Br4Cl2H2KRb7 (Cm); r2SCAN meta-GGA; ΔE_mix vs. P2/m K4HClBr2 and P2/m Rb4HClBr2 2.859 meV/atom